Calculated properties

Task: estimate the PBEsol result for ilmenite TiFeO3 in R-3.
Answer: density of states N(E) averaged over approximately E_F ± 0.2 eV 0.442 states/eV per atom, DOS spin polarization near E_F -100 % and highest spin magnetic moment among all atomic sites 3.567 Bohr magnetons
When it is measured, the ordered moment is 4 μB (for Fe, approximate, neutron diffraction).

Q: What does PBEsol give for HfWO4 in P4/mmm (+1% biaxial strain in the (110) plane)?
A: The atomic volume is 10 Å3/atom.

Task: estimate the SevenNet-l3i5 (machine-learned potential) result for L21 Co2MnGa (+1.5% uniaxial strain along [110]).
Answer: strain energy per atom 1.063 meV per atom and uniaxial stress σ (positive in tension) 2.045 GPa

Q: What does PBE+D3(BJ) give for TiMoSe2Te2 in P-6m2 (+1.6% biaxial strain in the (0001) plane)?
A: The atomic volume is 23 Å3/atom.

Q: What does PBE give for Zr6CN3 in R3?
A: The atomic volume is 15 Å3/atom.

Q: What does r2SCAN give for ZrRu3Si2Ge2 in Pm (on the lattice of ZrPt3Si2Ge2)?
A: The density of states N(E) averaged over approximately E_F ± 0.2 eV is 0.543 states/eV per atom.

Q: What does PET-MAD-S 1.6 (machine-learned potential) give for Cd3HgZn2S6 in P3m1?
A: The G_H is 18.33 GPa, the Hill-averaged Young's modulus is 50.09 GPa, the elastic stiffness coefficient c11 is 83.81 GPa, the elastic stiffness coefficient c12 is 49.29 GPa, the elastic stiffness coefficient c13 is 46.71 GPa and the elastic stiffness coefficient c33 is 111.3 GPa.

Q: What does TPSS give for A15 Mo3Si in Pm-3n (remark: doubtful: it includes the strain energy of another functional's geometry)?
A: The heat of formation is -0.3 eV per atom.
Measurements on it find a formation enthalpy of -116.3 kJ/mol, or -0.3013 eV/atom (cubic, 298 K).

Task: estimate the r2SCAN result for SrMg3 in P63/mmc (+2.25% biaxial strain in the (0001) plane, other dimensions held).
Answer: density of states N(E) averaged over approximately E_F ± 0.2 eV 0.635 states/eV per atom and mean in-plane stress σ_∥ (positive = tensile) 1.048 GPa

Q: What does PBE+D3(BJ) give for ordered GaP0.5Sb0.5 in P-4m2?
A: The lowest zone-center optical phonon frequency (negative if imaginary) is 65.61 cm⁻¹.

Q: What does rVV10 give for Cu2CdHfO4 in P4mm?
A: The heat of formation is -1.3 eV per atom.

Task: estimate the GFN1-xTB (tight binding) result for a sheet of PtSSe (+1.6% biaxial strain in its plane).
Answer: strain energy per atom 4.367 meV per atom and average in-plane stress (tensile positive) 1.113 N/m

Q: What does PBE give for ordered Hf0.5Zr0.5MoN2 in P-6m2 (-2% biaxial strain in the (0001) plane)?
A: The lattice parameter along the a axis is 2.905 Å, the unit cell dimension c is 23.67 Å, the density is 9.938 g/cc, the mean nearest-neighbour (NN) spacing is 2.191 Å, the shortest center-to-vertex distance in the Hf coordination polyhedron is 2.311 Å and the d_max from Hf to its first coordination shell is 2.311 Å.

Task: estimate the r2SCAN+SOC result for Ga2Ge2Te5 in P-3m1 (on the lattice of Sc2Ge2Te5).
Answer: density of states N(E) averaged over approximately E_F ± 0.2 eV 0.404 states/eV per atom

Task: estimate the r2SCAN+rVV10 result for InS (indium monosulfide) in C2/m (-0.5% biaxial strain in the (001) plane).
Answer: computed min. direct gap 2.013 eV
Experimentally, unstrained InS (β, orthorhombic) has a smallest direct gap of 2.58 eV.

Task: estimate the PBEsol result for Sc2Ti2O7 in C2/m (-0.75% biaxial strain in the (010) plane).
Answer: hole eff. mass (directional harmonic avg.) 1.285 mₑ, strain energy per atom 1.143 meV per atom and mean in-plane stress σ_∥ (positive = tensile) -1.619 GPa